orthorhombic Pt₂Ni₃Cu₂Al₇ (Amm2) was studied in vdW-DF2, where its calculated band gap Eg equals 0.00 eV.

Neutral B at an interstitial site in monoclinic Sr₂Pd₄As₃ (C2) (36-atom supercell) was studied in SG4 (remark: doubtful), where its N(E) within ~0.4 eV of EF equals 0.423 states/eV per atom.